When an O(i) center in beta-Ga2O3 [C2/m, #12] (charge -1, spin 1/2, about Ci symmetry, nucleus: Ga with 5 O at 1.86 to 2.00 Å, 2.0 Å from the atom with the most spin, mean of 2 alike) is calculated with HSE06 (remark: this charge is never the stable one), the CQ(⁶⁹Ga) is -18.4 MHz, the asymmetry parameter of the electric-field-gradient (EFG) tensor is 0.71, the Voronoi spin population of the atom is -0.009 electrons, the PAW-sphere s spin population of the atom is -0.005 electrons and the Np↑ − Np↓ in the atom's PAW sphere is -0.007 electrons.
When P on N's site next to interstitial H in wurtzite GaN [P63mc] (charge 0, spin 1/2, about Cs symmetry, nucleus: Ga with 4 N at 1.95 to 1.97 Å and 1 H at 2.22 Å, 2.22 Å from the atom with the most spin, mean of 2 alike) is calculated with r2SCAN on HSE06 geometries (remark: this charge is never the stable one), the CQ(⁶⁹Ga) is 4.75 MHz and the Voronoi spin population of the atom is 0.007 electrons.
When an Ag(Ga) center in InGaZnO4 [P2/m, #10] (Ga and Zn ordered in rows, charge +1, spin 1/2, about Cs symmetry, nucleus: Ga with 5 O at 1.89 to 2.14 Å, 2.14 Å from the atom with the most spin) is calculated with PBEsol on HSE06 geometries, the CQ(⁶⁹Ga) is 16.3 MHz and the Voronoi spin population of the atom is -0.004 electrons.